Si (No. 227), ordered alloy with Te substituting for 1 of 16 Si atoms, Si15Te (R3m), uncharged cell, pure shear stress on (111) along [11-2], other stresses zero
functional: r²SCAN
remark: the structure may change to another form before the highest stress; the cell distorts with no load, and only one orientation of that was followed; a metastable form, as the cell has a lower one with no load
volumetric strain at a shear strain of 31.5%: -3.2 %
volumetric strain at a shear strain of 35%: -4.0 %
volumetric strain at a shear strain of 38.5%: -4.9 %
volumetric strain at a shear strain of 42%: -6.0 %
volumetric strain at a shear strain of 45.5%: -7.1 %

Ge (No. 227), ordered alloy with C substituting for 1 of 16 Ge atoms, neutral Ge15C supercell, space group F-43m, uniaxial tension along [111], all other stress components relaxed
functional: r²SCAN
volumetric strain at a tensile strain of 1%: 0.6 %
volumetric strain at a tensile strain of 2.5%: 1.7 %
volumetric strain at a tensile strain of 5%: 3.6 %
volumetric strain at a tensile strain of 7.5%: 5.4 %
volumetric strain at a tensile strain of 10%: 7.4 %
volumetric strain at a tensile strain of 12.5%: 9.3 %